DFT results

GaInZnO4 in #160, As_Ga, ordered host, defect in charge state 0
functional: r2SCAN
remark: rough, as an atom is too loosely held to be harmonic
As–O bond-stretching stiffness for each of the 2 O atoms closest to As: 6.1 eV/Å²
spring constant for stretching between arsenic and the 3rd closest oxygen atom: 2.5 eV/Å²
bond-stretching force constant k between As and its 4th closest O atom: -0.6 eV/Å²
bond-stretching force constant k between As and its 5th closest O atom: 1.0 eV/Å²